Computed values

compound, symmetry, functional, result
BaLaIO6, P312, r²SCAN, NN I–O separation 1.89 Å; NN La–O separation 2.41 Å; NN Ba–O separation 2.74 Å
monoclinic Sc4Ti2Sn3C3, C2/c, r²SCAN, NN Ti–C separation 2.11 Å; NN Sc–C separation 2.28 Å; NN Sc–Sn separation 3.06 Å
hexagonal Pd6InSb2, P-62m, r²SCAN, NN Pd–Sb separation 2.62 Å; NN Pd–In separation 2.71 Å
monoclinic LiAu4Al, C2/m, r²SCAN, NN Au–Al separation 2.63 Å; NN Li–Au separation 2.65 Å
Fe2MnSb, Fm-3m, r²SCAN, NN Fe–Mn separation 2.63 Å; NN Fe–Sb separation 2.63 Å
Pd6Bi2P, Fm-3m, r²SCAN, NN Pd–P separation 2.28 Å; NN Pd–Bi separation 3.05 Å
monoclinic Zr2FeSi2, C2/m, r²SCAN, NN Fe–Si separation 2.29 Å; NN Zr–Si separation 2.72 Å
orthorhombic K2AsH, Cmcm, r2SCAN+rVV10, NN As–H separation 1.54 Å; NN K–H separation 2.87 Å
SrCu7Zn5, Imm2, r²SCAN, distance between nearest zinc atoms 2.42 Å; distance between nearest copper atoms 2.48 Å; NN Cu–Zn separation 2.49 Å; NN Sr–Cu separation 3.12 Å
monoclinic CsIrP4O12, P21, r²SCAN, NN P–O separation 1.46 Å; NN Ir–O separation 2.03 Å; NN Cs–O separation 2.96 Å
monoclinic BaSr3Pu2N6, C2/m, r²SCAN, NN Pu–N separation 2.01 Å; NN Sr–N separation 2.42 Å; NN Ba–N separation 2.68 Å
triclinic HgC12N6H8Cl2, P-1, r2SCAN+rVV10, NN C–H separation 1.08 Å; distance between nearest nitrogen atoms 1.30 Å; NN C–N separation 1.33 Å; NN Hg–Cl separation 2.41 Å
monoclinic KIn2GaBr4, P2/m, r2SCAN+rVV10, NN Ga–Br separation 3.16 Å; NN K–Br separation 3.20 Å; NN In–Br separation 3.27 Å
TbRhSn, P-62m, r²SCAN, NN Rh–Sn separation 2.75 Å; NN Tb–Rh separation 2.99 Å
trigonal Sr3Cu2Cd2As4, P-3m1, r²SCAN, NN Cu–As separation 2.51 Å; NN Cd–As separation 2.67 Å; NN Sr–As separation 3.15 Å
monoclinic K2ReI4Cl2, C2/m, r2SCAN+rVV10, NN Re–Cl separation 2.36 Å; NN Re–I separation 2.74 Å; NN K–Cl separation 3.20 Å